DFT results

With r2SCAN, we obtain for an O vacancy near the interface of monoclinic HfO2(001) on amorphous SiO2 (0.8 Å from interface 2 in m-HfO2) (remark: one site in one model; one charge is only metastable; a lower electronic state wasn't relaxed; the same calculation in HSE06 missed its lab check) a transition level above valence band of monoclinic HfO2 (-1/-2) of 5.06 eV.